DFT results

hybrid DFT (HSE06) run on trigonal C4 Si1 Ta2 Zr1 (11-20) surface [No. 156], t_film = 6.7 Å (remark: doubtful: this k-mesh is coarse for a metal) finished: ionization energy = 4.06 eV
DFT (r2SCAN) run on cubic F6 Mg1 Mn1 Rb2 [No. 225], neutral lithium interstitial (Li_i), 40-atom supercell finished: largest host-atom relaxation distance = 0.353 Å
PBEsol+SOC run on Cs2NaVI6 [P-3m1] finished: DOS within ~0.4 eV of E_F = 0.430 states/eV per atom, largest on-site spin moment = 1.979 μB, magnitude of the largest atomic orbital magnetic moment = 0.128 μB
hybrid DFT (HSE06) run on rhombohedral Bi1 La1 O3 [No. 148] finished: calculated energy band gap = 4.30 eV
DFT (r2SCAN) run on cubic Fe4 Hf1 Pt1 [No. 216], neutral platinum vacancy (VPt), 24 atoms per supercell, pure elements as reference finished: defect formation energy = 4.12 eV
PET-MAD-S 1.6 (machine-learned potential) run on tetragonal Au3 Ba1 Si1 [No. 129] finished: mean atomic volume = 22.9 Å^3/atom
BEEF-vdW run on MnCu2Al Heusler alloy, silicon at the aluminum position (SiAl), Si doping level: 25% finished: net spin magnetisation per cell = 14.48 μB, largest on-site spin moment = 3.586 μB
hybrid DFT (HSE06) run on tetragonal Ir4 Rh1 (110) surface [No. 87], t_film = 4.3 Å finished: calculated energy band gap = 0.00 eV
vdW-DF2 run on monoclinic Ag1 Cu8 Pt3 (001) surface [No. 12], t_film = 12.8 Å (remark: doubtful: the cells may differ in a second way, such as a distortion that only some of them made, so their differences needn't come from the stated change) finished: vacuum work function = 5.18 eV
PET-OMat-S (machine-learned potential) run on hexagonal P1 Rb1 Zn1 [No. 194] finished: mean atomic volume = 27.0 Å^3/atom
DFT (r2SCAN) run on cubic Pd7 Rh1 [No. 225], neutral rhodium vacancy (VRh), 32-atom supercell finished: DOS within ~0.4 eV of E_F = 1.698 states/eV per atom
TM run on cubic Co7 Ir1 [No. 225], copper at the cobalt position (CuCo) (next to 12 Co), substituted fraction x = 1/28 finished: DOS within ~0.4 eV of E_F = 1.130 states/eV per atom, spin polarization near E_F = -53.24 %, net spin magnetisation per cell = 48.22 μB, largest on-site spin moment = 1.859 μB
DFT (r2SCAN) run on tetragonal Fe1 Ga4 In1 [No. 140] finished: DOS within ~0.4 eV of E_F = 0.411 states/eV per atom, spin polarization near E_F = -34.24 %, largest on-site spin moment = 2.047 μB
AM05 run on monoclinic Au1 O1 [No. 15] finished: DOS within ~0.4 eV of E_F = 0.234 states/eV per atom
vdW-DF3-opt2 run on cubic ordered Sr3Al0.5In0.5O [No. 225] finished: mean atomic volume = 27.3 Å^3/atom
PET-OMat-S+D3(BJ) (machine-learned potential) run on monoclinic ordered BiSbS1.5Te1.5 [No. 6], isolated sheet, 1-layer-thick film finished: cleavage energy = 0.34 J/m2